According to GGA-PBEsol, NiRh2Te4 [#8] has a mean distance from Rh to its 7 nearest neighbours of 2.693 Å and a mean distance from Ni to its 7 nearest neighbours of 2.649 Å.
According to GGA-PBE, SrCoNiAs2 [#119] has a formation energy of -0.62 eV/atom.
According to HSE06 hybrid DFT, a (100) slab of In3PAsSb [#44] (6.5 Å film) has an ionization potential of 5.06 eV.
At the HSE03 level, a neutral As-on-In antisite (next to 3 As and 1 Sb) in In2Ga2SbAs3 [R3m] (32-atom cell) (remark: doubtful) shows a calculated gap between filled and empty levels of 0.025 eV.